formula & system & functional & remark & excess stress per face along the cell's 7.17 Å edge (positive if tensile) [N/m] & excess stress per face perpendicular to the cell's 7.17 Å edge (positive if tensile) [N/m] & magnitude of the shear excess stress per face along the cell's 7.17 Å edge [N/m] \\
\hline
Pca2_1 ZrO$_{2}$ (111) slab in vacuum (5 cation layers) & polar c axis, 1×2 supercell, 3 F⁻ adsorbed on the positive surface and as many O replaced by F on the negative surface per 92 Å² cell & r2SCAN+rVV10 & not checked against measurements; includes the effect of the field from its faces' net charge & 4.88 & 3.22 & 0.19 \\